Calculated properties

According to HSE06+SOC, the Hg0.5Zn0.5S0.3125Se0.6875/In0.9375Ga0.0625P0.9375Sb0.0625 heterojunction (substrate: InP(110)) (remark: this method failed a lab check: barrier for electrons) has an electron barrier from the first layer into the second of 0.459 eV.